Computed values

According to CCSD(T)//PBE0-D3(BJ), the gas-phase reaction Br2 → 2 Br (remark: not checked against measurements) has an enthalpy of reaction at 298 K of 178.9 kJ/mol.
At the r2SCAN+rVV10//PBE0-D3(BJ) level, the gas-phase reaction cyclo[C(CH(CH3)2)CH2CH2CH(CH3)CH2CH] → cyclo[C(CHCH3)CH2CH2CH(CH3)CH2CH] + CH3 shows an enthalpy of reaction at 298 K of 269.9 kJ/mol.
At the RPBE//PBE0-D3(BJ) level, the gas-phase reaction Al(N(CH3)2)2(dmap) → Al(CH3N(CH3)CH2CH(CH2)O)(N(CH3)2) + HN(CH3)2 (dmap: 1-dimethylamino-2-propoxide) (remark: not checked against measurements) shows an enthalpy of reaction at 298 K of 147.6 kJ/mol.
According to PW6B95-D3(BJ)//ωB97X-D3(BJ), the gas-phase reaction HfCpCl3 + HOSiH2OSiH2OH → Hf(OSiH2OSiH2OH)CpCl2 + HCl (second reactant: a molecular model of a pair of neighbouring silanols; surface modeled: silica) (remark: not checked against measurements) has a ΔH_rxn at 298 K of -20.2 kJ/mol.
According to CCSD(T)//ωB97X-D3(BJ), the gas-phase formation of NiH(CH₂CHCH₂) and AlH₂(CH₂CHCH₂) from Ni(CH₂CHCH₂)₂ and AlH₃ via ligand exchange (remark: not checked against measurements; a large T1 diagnostic) has a ΔH_rxn at 298 K of 139.3 kJ/mol.
At the r2SCAN-D4//ωB97X-D3(BJ) level, the gas-phase reaction SiCl(CH3)3 + Si(NH2)4 → Si(CH3)3(NH2) + SiCl(NH2)3 (second reactant: a molecular model of an amino group; surface modeled: silicon nitride) (remark: not checked against measurements) shows a ΔH_rxn at 298 K of 15.5 kJ/mol.
According to CCSD(T)//ωB97X-D3(BJ), the gas-phase formation of SiHCl(CH₃)₂ and Al(CH₃)Cl₂ from SiH(CH₃)₃ and AlCl₃ via ligand exchange (remark: not checked against measurements) has a ΔH_rxn at 298 K of 34.8 kJ/mol.
According to PW6B95-D3(BJ)//ωB97X-D3(BJ), the gas-phase reaction MoH2Cp2 + B(OH)(OSiH3)2 → MoH(OB(OSiH3)2)Cp2 + H2 (second reactant: a molecular model of boron's hydroxyl; surface modeled: silica) (remark: not checked against measurements) has a ΔH_rxn at 298 K of 1.5 kJ/mol.
At the PBE0-D3(BJ)//ωB97X-D3(BJ) level, the gas-phase reaction Ru(tmm)(CO)2 + Si(OH)(CH3)(OSiH3)2 → RuH(OSi(CH3)(OSiH3)2)(tmm)(CO)2 (second reactant: a molecular model of a silanol beside a methyl; surface modeled: a low-k organosilicate; tmm: trimethylenemethane) (remark: not checked against measurements; the pair has a much lower bound form, so the molecule may stay on the site instead; a species has a lower, rearranged form; a species is a high-lying triplet, not what would really form) shows a ΔH_rxn at 298 K of 140.8 kJ/mol.
According to CCSD(T)//ωB97X-D3(BJ), the gas-phase silylation WF6 + SiH4 → W(SiH3)F5 + HF (remark: not checked against measurements) has a ΔH_rxn at 298 K of 155.7 kJ/mol.
According to PBE0-D3(BJ), the gas-phase reaction AlEt2Cl + NH3 → AlEt2(NH2) + HCl (remark: not checked against measurements) has an enthalpy of reaction at 298 K of 76.5 kJ/mol and a reaction entropy at 298 K and 1 bar of -12 J/(mol K).
At the r2SCAN+rVV10//PBE0-D3(BJ) level, the gas-phase reaction AlH(CH3)2 → AlH(CH3) + CH3 (remark: not checked against measurements) shows an enthalpy of reaction at 298 K of 320.1 kJ/mol.
At the PBE0-D3(BJ) level, the gas-phase reaction Co(iPr-dad)2 → Co(iPr-dad) + iPr-dad (iPr-dad: 1,4-diisopropyl-1,4-diazabutadiene) (remark: not checked against measurements; a ground state's spin is unsure) shows an enthalpy of reaction at 298 K of 324.0 kJ/mol and a reaction entropy at 298 K and 1 bar of 236 J/(mol K).
According to PBE0-D3(BJ)//ωB97X-D3(BJ), the gas-phase formation of TiHCl₃ and AlH₂Cl from TiCl₄ and AlH₃ via ligand exchange (remark: not checked against measurements) has a ΔH_rxn at 298 K of 11.7 kJ/mol.
At the r2SCAN-D4//PBE0-D3(BJ) level, the gas-phase reaction GaH2(NMe2) → GaH + HNMe2 (remark: not checked against measurements) shows an enthalpy of reaction at 298 K of 136.3 kJ/mol.
At the r2SCAN-D4//PBE0-D3(BJ) level, the gas-phase reaction Al(C2H5)I2 → AlI2 + C2H5 (remark: not checked against measurements) shows an enthalpy of reaction at 298 K of 279.7 kJ/mol.
According to CCSD(T)//PBE0-D3(BJ), the gas-phase reaction CH3CH2CH2CH3 → CH3CH2CH2 + CH3 (remark: not checked against measurements) has an enthalpy of reaction at 298 K of 370.6 kJ/mol.
At the optB88-vdW//PBE0-D3(BJ) level, the gas-phase reaction Mo(CH2CHCH2)4 → Mo(CH2CHCH2)3 + CH2CHCH2 (remark: not checked against measurements) shows an enthalpy of reaction at 298 K of 202.6 kJ/mol.
According to rev-vdW-DF2//PBE0-D3(BJ), the gas-phase reaction SiI3OCH3 → SiIOCH3 + I2 (remark: not checked against measurements) has an enthalpy of reaction at 298 K of 243.4 kJ/mol.
According to PBE0-D3(BJ)//ωB97X-D3(BJ), the gas-phase protolysis PtCl2(CO)2 + CH3OH → Pt(CH3O)Cl(CO)2 + HCl (remark: the same calculation in ωB97M-V missed its lab check on transition metals' reaction enthalpies) has a ΔH_rxn at 298 K of 75.9 kJ/mol.
At the r2SCAN-D4//ωB97X-D3(BJ) level, the gas-phase abstraction Ru(C6H6)(chd) + Cl → Ru(cyclo[CH2CHCHCHCHCH])(C6H6) + HCl (chd: 1,3-cyclohexadiene) (remark: the same calculation in ωB97M-V missed its lab check on transition metals' reaction enthalpies) shows a ΔH_rxn at 298 K of -84.1 kJ/mol.
At the r2SCAN-D4//PBE0-D3(BJ) level, the gas-phase reaction Al(N(CH3)2)2(acac) → Al(N(CH3)2)(CH3N)(acac) + CH3 (acac: acetylacetonate) (remark: not checked against measurements) shows an enthalpy of reaction at 298 K of 327.4 kJ/mol.
At the CCSD(T)//PBE0-D3(BJ) level, the gas-phase reaction RuCp(allyl)(CO) + H2 → RuCpH(CO) + propene (remark: not checked against measurements) shows an enthalpy of reaction at 298 K of 143.6 kJ/mol.
At the r2SCAN-D4//ωB97X-D3(BJ) level, the gas-phase reaction MoOF4 + Si(OH)(OSiH3)3 → MoO(OH)F3 + SiF(OSiH3)3 (second reactant: a molecular model of a lone silanol; surface modeled: silica) (remark: not checked against measurements) shows a ΔH_rxn at 298 K of -15.7 kJ/mol.